First-principles data

Compound	Space group	System	Functional	Remark	Result
PbOsF6	R-3	-	DFT-PBEsol	without LO-TO splitting	highest Γ-point phonon frequency 604 cm-1
orthorhombic Mg2 Mo1 O5	Cmcm, No. 63	-	SevenNet-0 (machine-learned potential)	-	V/N 12.4 Å^3/atom
hexagonal Lu1 N2 V1	P6_3/mmc, No. 194	-	PET-MAD-S 1.6 (machine-learned potential)	-	G_VRH 159.2 GPa; Young's modulus (Voigt–Reuss–Hill average) 387.2 GPa; elastic constant C11 438.7 GPa; elastic constant C12 135.3 GPa; elastic constant C13 97.73 GPa; elastic constant C33 509.4 GPa
cubic Cr7 Ge1	Pm-3, No. 200	biaxial ε_∥ = +1%, (001) plane	r²SCAN+SOC	-	density of states within about 0.2 eV of the Fermi energy 0.771 states/eV per atom; strain energy E_s 3.915 meV per atom; mean in-plane normal stress in the tension-positive convention 5.298 GPa